Calculated properties

With ωB97M-V//r2SCAN+rVV10, we obtain for the reaction O-H* + Ru(tmm)(CO)3 → O-Ru(CO)3(tmm·H)* (Ru(tmm)(CO)3 = tricarbonyl(trimethylenemethane)ruthenium) at a full inhibitor layer of 2,2,6,6-tetramethyl-3,5-heptanedione (enol) (bound by Hthd + OH* → C11H19O2* + H2O; 1.4 per nm²) on amorphous SiO2 with 4.1 OH/nm² (simulation cell cross-section 1.45 nm²) (remark: not checked against measurements; an unconfirmed saddle; one patch of a glass that a learned potential made; the reference layer relaxed to a lower form; the slab has a lower form) a transition-state energy (relative to the separated reactants) of 1.36 eV, an activation barrier (from the adsorbed state) of 1.96 eV and a shift of the transition-state energy by the inhibitor (inhibited less uninhibited surface, each at its best site) of 1.23 eV.